According to r2SCAN, a substitutional oxygen impurity at the phosphorus site (O_P) (site 3 of 3) in rhombohedral Al3Ga4P7 (#146) (1 in every 21 substituted) has a ΔE_sub of -0.12 eV.

According to r2SCAN+SOC, Ta substituting for Nb in Hf3NbN4 (R-3m) (1 in 4) has a ΔE_sub of 0.25 eV.

At the PBEsol level, a substitutional silicon impurity at the nitrogen site (Si_N) (next to 1 Mg and 3 Sc) in tetragonal MgN8Sc6Sn (#111) (1 in every 16 substituted) shows a ΔE_sub of 5.52 eV.

At the r2SCAN level, Mo substituting for W in WH (P-3m1) (1 in 18) shows a ΔE_sub of -0.38 eV.

According to r2SCAN+rVV10, N substituting for O in MoOCl4 (I4) (1 in 4) has a ΔE_sub of 4.33 eV.

At the LDA level, Al substituting for Si in B20 NiSi (P213) (1 in 16) (remark: doubtful: it includes the strain energy of another functional's geometry) shows a ΔE_sub of -1.06 eV.

According to PBEsol, a substitutional silicon impurity at the arsenic site (Si_As) (site 1 of 2) in hexagonal As2In3Sb (#186) (1 in every 12 substituted) has a ΔE_sub of 1.12 eV.

According to PBEsol, a substitutional iron impurity at the cobalt site (Fe_Co) (site 3 of 4) in tetragonal Co9MoTa2 (#123) (1 in every 36 substituted) has a ΔE_sub of 0.28 eV.

According to LDA, a substitutional arsenic impurity at the tin site (As_Sn) in hexagonal NSnTi2 (#194) (1 in every 8 substituted) (remark: doubtful: it includes the strain energy of another functional's geometry) has a ΔE_sub of -0.31 eV.

At the r2SCAN level, a substitutional copper impurity at the platinum site (Cu_Pt) in rhombohedral Au2PtSc4Zn (#166) (1 in every 4 substituted) shows a ΔE_sub of 2.19 eV.

At the TM level, a substitutional cobalt impurity at the phosphorus site (Co_P) in wurtzite-derived Mg2N3P (1 in every 6 substituted) (remark: doubtful: it includes the strain energy of another functional's geometry) shows a ΔE_sub of 5.14 eV.

At the PBEsol level, a substitutional tin impurity at the germanium site (Sn_Ge) in monoclinic GeH3K (#11) (1 in every 6 substituted) shows a ΔE_sub of 0.31 eV.

At the HSE06 level, a substitutional oxygen impurity at the nitrogen site (O_N) (next to 1 Li, 1 Nb and 4 Sc) in orthorhombic LiN4NbSc2 (#42) (1 in every 16 substituted) shows a ΔE_sub of -2.53 eV.

At the N12 level, a substitutional lithium impurity at the copper site (Li_Cu) in hexagonal AuCu3 (#194) (1 in every 18 substituted) (remark: doubtful: it includes the strain energy of another functional's geometry) shows a ΔE_sub of -0.38 eV.

At the TM level, a substitutional sulfur impurity at the phosphorus site (S_P) in cubic CaPRh (#198) (1 in every 8 substituted) (remark: doubtful: it includes the strain energy of another functional's geometry) shows a ΔE_sub of -0.21 eV.

At the HSE06 level, a substitutional zinc impurity at the iron site (Zn_Fe) in langasite-type Fe3O14SbSi2Sr3 (1 in every 6 substituted) (remark: not the ground state) shows a ΔE_sub of 2.85 eV.